Calculated properties

1. MoSeTe [P-3m1, trigonal]: DFT (LDA) directional harmonic mean hole mass ⟨1/m_h*⟩⁻¹ 1.173 m_0
2. Sc2GaAl3N6 [C2/m, monoclinic]: DFT (PBE) directional harmonic mean hole mass ⟨1/m_h*⟩⁻¹ 0.503 m_0, shear modulus (VRH average) 150.7 GPa, isotropic Young's modulus in the Voigt–Reuss–Hill (VRH) scheme 368.0 GPa, ω_max(Γ) of the simulation cell 681.5 cm-1, mixing energy relative to ScAlN2 and GaAlN2 in the R-3m structure 3.181 meV atom⁻¹
3. rock-salt BaTe [Fm-3m, cubic]: optB88-vdW directional harmonic mean hole mass ⟨1/m_h*⟩⁻¹ 0.371 m_0
4. ZnCdRh4O8 [F-43m, cubic]: DFT (LDA) (remark: doubtful) directional harmonic mean hole mass ⟨1/m_h*⟩⁻¹ 2.074 m_0